First-principles data

trigonal SrZn$_{2}$P$_{2}$ [P$\bar{3}$m1, no. 164], carriers: both
functional: PBEsol, with HSE06's band energies
m*$_{DOS}$ (electrons, HSE06 bands): 1.22 m₀
hole mobility μ$_{h}$ along the most favorable axis, calculated with full matrix elements: 210 cm²/Vs
μ$_{p}$ in the basal plane of a uniaxial (tetragonal, trigonal or hexagonal) crystal: 210 cm²/Vs
hole mobility parallel to the c axis of a uniaxial crystal: 100 cm²/Vs
weighted hole mobility μ(m*$_{DOS}$/m$_{e}$)^(3/2): 58 cm²/Vs
hole momentum relaxation time: 41 fs